[PBE] ordered GeSn1.5Si0.5N4 [Pm], biaxial ε∥ = -0.75%, (100) plane: energy relative to the unstrained cell = 1.251 meV/atom, mean in-plane stress, positive in tension = -1.715 GPa